K<sub>3</sub>Y(BO<sub>3</sub>)<sub>2</sub> (No. 164) / r2SCAN meta-GGA / electric field gradient V<sub>zz</sub> at O -6.44 ×10²¹ V/m² / EFG asymmetry parameter η at the O site 0.61 / absolute value of the nuclear quadrupole coupling constant of oxygen 3.99 MHz / O NQR frequency ν<sub>NQR</sub> (highest line) 1.13 MHz
CaAl<sub>2</sub>Sn<sub>2</sub> (No. 164) / r2SCAN meta-GGA / electric field gradient V<sub>zz</sub> at Ca 0.23 ×10²¹ V/m² / EFG asymmetry parameter η at the Ca site 0.00 / absolute value of the nuclear quadrupole coupling constant of calcium 0.229 MHz / Ca NQR frequency ν<sub>NQR</sub> (highest line) 0.049 MHz / electric field gradient V<sub>zz</sub> at Al 0.24 ×10²¹ V/m² / EFG asymmetry parameter η at the Al site 0.00
KBBr4 (Pmn21) / r2SCAN+rVV10 / electric field gradient V<sub>zz</sub> at K -0.96 ×10²¹ V/m² / EFG asymmetry parameter η at the K site 0.88 / absolute value of the nuclear quadrupole coupling constant of potassium 1.40 MHz / K NQR frequency ν<sub>NQR</sub> (highest line) 0.784 MHz / electric field gradient V<sub>zz</sub> at B 0.051 ×10²¹ V/m² / EFG asymmetry parameter η at the B site 0.42
ScZrAu<sub>2</sub> (No. 6) / r2SCAN meta-GGA / electric field gradient V<sub>zz</sub> at Sc 0.78 ×10²¹ V/m² / EFG asymmetry parameter η at the Sc site 0.56 / absolute value of the nuclear quadrupole coupling constant of scandium 4.15 MHz / Sc NQR frequency ν<sub>NQR</sub> (highest line) 0.860 MHz / electric field gradient V<sub>zz</sub> at Zr 1.29 ×10²¹ V/m² / EFG asymmetry parameter η at the Zr site 0.76
KPrSiS4 (P21) / r2SCAN+rVV10 / electric field gradient V<sub>zz</sub> at K 0.83 ×10²¹ V/m² / EFG asymmetry parameter η at the K site 0.45 / absolute value of the nuclear quadrupole coupling constant of potassium 1.21 MHz / K NQR frequency ν<sub>NQR</sub> (highest line) 0.623 MHz / electric field gradient V<sub>zz</sub> at Si -1.21 ×10²¹ V/m² / EFG asymmetry parameter η at the Si site 0.40
GaPd2Sm (Pnma) / r2SCAN meta-GGA / electric field gradient V<sub>zz</sub> at Pd -6.78 ×10²¹ V/m² / EFG asymmetry parameter η at the Pd site 0.74 / absolute value of the nuclear quadrupole coupling constant of palladium 108 MHz / Pd NQR frequency ν<sub>NQR</sub> (highest line) 29.9 MHz / electric field gradient V<sub>zz</sub> at Ga 5.32 ×10²¹ V/m² / EFG asymmetry parameter η at the Ga site 0.11
Zn2TeS (P-4m2) / r2SCAN meta-GGA / electric field gradient V<sub>zz</sub> at Zn -0.52 ×10²¹ V/m² / EFG asymmetry parameter η at the Zn site 0.74 / absolute value of the nuclear quadrupole coupling constant of zinc 1.52 MHz / Zn NQR frequency ν<sub>NQR</sub> (highest line) 0.421 MHz / electric field gradient V<sub>zz</sub> at Te 10.7 ×10²¹ V/m² / EFG asymmetry parameter η at the Te site 0.00
GaTaSe<sub>2</sub> (No. 187) / r2SCAN meta-GGA / electric field gradient V<sub>zz</sub> at Ga 0.19 ×10²¹ V/m² / EFG asymmetry parameter η at the Ga site 0.00 / absolute value of the nuclear quadrupole coupling constant of gallium 0.803 MHz / Ga NQR frequency ν<sub>NQR</sub> (highest line) 0.402 MHz / electric field gradient V<sub>zz</sub> at Ta -11.0 ×10²¹ V/m² / EFG asymmetry parameter η at the Ta site 0.00